Simulation summary

At the PBEsol level, GaVC2 (space group P3m1) shows a bulk modulus of 143 GPa.
Experimentally, SrTiO3 (Pm-3m) has a bulk modulus of 176 GPa (298 K, isothermal). At the rigid-ion Morse (force field) level, cubic SrTiO$_3$ shows a bulk modulus of 169 GPa.
At the PBE level, In$_2$AlGaZn$_2$O$_8$ (space group R3m) shows a bulk modulus of 159 GPa.
At the PET-OMat-S (machine-learned potential) level, TiRhCoAl (space group P4mm) shows a bulk modulus of 172 GPa.